## rhombohedral MgZnSiGeO₆ (#146), (0001) biaxial strain, ε = -1.5%
PBEsol results
computed VBM–CBM gap: 3.55 eV

## Ge4Te3S, sheet, +2.4% biaxial strain in its plane
LDA (VWN) results
computed VBM–CBM gap: 1.04 eV

## monoclinic NaLiTaNbO₆ (#5)
HSE06@PBE results
computed VBM–CBM gap: 5.84 eV

## monoclinic TaNbCN (#6), uniaxial [100] strain of +1.5%
LDA results
computed VBM–CBM gap: 0.00 eV

## orthorhombic LaAu (#63), (001) biaxial strain, ε = +1%
MS2 results
computed VBM–CBM gap: 0.00 eV

## tetragonal KScZr₂O₆ (#123)
PBE results
computed VBM–CBM gap: 1.65 eV

## Cd3Hg3Be5ZnS12 (P31m), -3% biaxial strain in the (0001) plane
HSE06@PBE results
computed VBM–CBM gap: 1.51 eV

## cubic YGa₃ (#221)
PBEsol+SOC results
computed VBM–CBM gap: 0.00 eV